DFT results

- potassium silver palladium bromide KAgPdBr6 (R3, no. 146): HSE06 theoretical energy gap 1.40 eV
- Li8CeC (P4/nmm): r2SCAN density ρ 1.68 g/cm^3, energy above the convex hull of competing phases 29 meV atom⁻¹, atomization energy per atom 2.45 eV/atom, total DOS at the Fermi energy 0.43 per eV per atom
- calcium molybdenum boride CaMo2B6 (P6/mmm, no. 191): PBE bulk modulus 233 GPa
- lanthanum palladium iodide La6PdI10 (P-1, no. 2): HSE06 theoretical E_g (direct) 0.31 eV
- cesium iron ruthenium arsenide CsFeRuAs2 (P4/nmm, no. 129): r2SCAN largest atomic magnetic moment 2.90 μB, volume magnetization μ_0M 0.00 T, spin polarization ratio at the Fermi energy (absolute value) 0.0 %, energy of the lowest non-ferromagnetic order relative to the ferromagnetic state -365 meV per magnetic atom
- FeAuSe2 (Pna21): r2SCAN density ρ 7.19 g/cm^3, atomization energy per atom 3.49 eV/atom
- cobalt silicide Co4Si (R-3m, no. 166): r2SCAN ΔH_f -0.17 eV/atom
- gallium chromium sulfide GaCrS3 (C2/m, no. 12): PBE density ρ 3.82 g/cm^3, energy above the convex hull of competing phases 56 meV atom⁻¹, atomization energy per atom 3.84 eV/atom
- hexagonal ReB2: PBE ΔH_f -0.43 eV/atom
- mercury nickel fluoride HgNiF6 (R-3, no. 148): r²SCAN+U density ρ 6.16 g/cm^3, energy above the convex hull of competing phases -43 meV atom⁻¹
- rubidium thallium lead telluride RbTlPbTe3 (Cmcm, no. 63): r²SCAN+rVV10 shear modulus 10.9 GPa, Young's modulus of elasticity 27.2 GPa
- KNaSe (Pnma): r²SCAN+rVV10 shear modulus 15 GPa, Young's modulus of elasticity 38 GPa
- vanadium hydride V2H (I-42d, no. 122): r2SCAN density ρ 5.89 g/cm^3, energy above the convex hull of competing phases 23 meV atom⁻¹, atomization energy per atom 4.06 eV/atom, total DOS at the Fermi energy 0.77 per eV per atom
- rubidium manganese palladium fluoride Rb2MnPdF6 (P4/mmm, no. 123): r²SCAN+U theoretical energy gap 1.78 eV
- intermetallic Mo2Mn4ZnAl (R-3m, no. 166): r2SCAN density ρ 7.23 g/cm^3, atomization energy per atom 3.71 eV/atom, total DOS at the Fermi energy 0.44 per eV per atom
- RbBaCrO4 (Ama2): r²SCAN+U ΔH_f -2.36 eV/atom
- MgAlCrO4 (P4122): r²SCAN+U magnetization M 0.00 μ_B/atom
- lead zirconium tin oxide Pb2ZrSnO6 (R3m, no. 160): PBEsol, harmonic PBEsol frequency of the lowest zone-center optical mode (imaginary given as negative) -93 cm-1, ω_max(Γ) (PBEsol, no NAC) 774 cm-1, PBEsol-calculated frequency of the lowest-lying cell-doubling phonon (negative for an unstable mode) -45 cm-1, PBEsol frequency of the most unstable phonon mode (negative, or 0 if no mode is unstable) -93 cm-1, maximum phonon frequency (PBEsol) 774 cm-1
- GeBrF3 (Cmc2_1, no. 36): rev-vdW-DF2 ΔH_f -1.93 eV/atom
- barium hafnium sulfide BaHfS3 (P6_3/mmc, no. 194): r²SCAN+rVV10 ΔH_f -2.10 eV/atom
- radium barium molybdenum oxide Ra2BaMoO6 (I4/m, no. 87): r2SCAN ΔH_f -2.73 eV/atom
- Co2OCl2 (P-3m1, no. 164), start: HSE06: spin-polarised G0W0 from HSE06 energy of the lowest unoccupied d state relative to the CBM (G0W0 on HSE06) 0.00 eV
- thallium tungsten chloride Tl2WCl6 (P4/mnc, no. 128): r²SCAN+U+rVV10 theoretical energy gap 1.35 eV
- SrSiOTeSe (P2_12_12_1, no. 19): HSE06+D3 cell volume per atom 23.2 Å³/atom